monoclinic Hf3S4Se2 [C2/m]
functional: PET-OMat-S+D3(BJ) (machine-learned potential)
bulk modulus: 40 GPa

hexagonal YMn6Sn2Ge4 [P-6m2]
functional: MACE-MPA-0 (machine-learned potential)
bulk modulus: 85 GPa

orthorhombic GdCoNi4 [Cmmm]
functional: MACE-MPA-0 (machine-learned potential)
bulk modulus: 149 GPa

triclinic Al5InWO12 [P1]
functional: MACE-MPA-0 (machine-learned potential)
bulk modulus: 184 GPa